DFT results

| crystal | space group | case | method | E_vac − E_CBM [eV] |
|---|---|---|---|---|
| InAl2PSb2 | P3m1 | (11-20) slab, film 4.3 angstroms in thickness | GGA-PBEsol | 3.74 |
| Sr2BiI | - | thin (11-20)-oriented layer, roughly 10 angstroms thick, using the ordered phase's crystallographic axes, outermost bismuth atoms replaced by arsenic | r²SCAN | 2.07 |